Simulation summary

1. Cs3LiZnGaSb3 (space group P-6): r²SCAN V_zz(Ga) 14.99 10²¹ V/m², gallium quadrupole asymmetry parameter 0.00, pure quadrupole resonance frequency of ⁶⁹Ga 30.99 MHz, nuclear quadrupole coupling constant (NQCC) of gallium-69 61.97 MHz
2. orthorhombic Ba16CuGa4N16Zn3 (space group No. 47): r²SCAN V_zz(Ga) -21.10 10²¹ V/m², gallium quadrupole asymmetry parameter 0.57, pure quadrupole resonance frequency of ⁶⁹Ga 45.93 MHz, nuclear quadrupole coupling constant (NQCC) of gallium-69 87.23 MHz
3. orthorhombic Ba6GaZn2 (space group No. 69): r²SCAN V_zz(Ga) -0.20 10²¹ V/m², gallium quadrupole asymmetry parameter 0.54, pure quadrupole resonance frequency of ⁶⁹Ga 0.44 MHz, nuclear quadrupole coupling constant (NQCC) of gallium-69 0.84 MHz
4. orthorhombic AgCs3GaSb3Zn (space group No. 31): r²SCAN V_zz(Ga) 2.55 10²¹ V/m², gallium quadrupole asymmetry parameter 0.87, pure quadrupole resonance frequency of ⁶⁹Ga 5.90 MHz, nuclear quadrupole coupling constant (NQCC) of gallium-69 10.56 MHz